Hg$_{2}$RhTaO$_{6}$ (space group R32, rhombohedral) / r2SCAN / density ρ 10.79 g/cm3 / decomposition energy (negative if stable) 108 meV/atom / atomisation energy per atom 4.54 eV atom⁻¹
Sc$_{2}$Zr$_{3}$Sn$_{3}$ (space group P6$_{3}$/mcm, hexagonal) / r2SCAN / density ρ 6.60 g/cm3 / atomisation energy per atom 5.02 eV atom⁻¹ / electronic density of states at the Fermi level N(E$_{F}$) 0.44 per eV per atom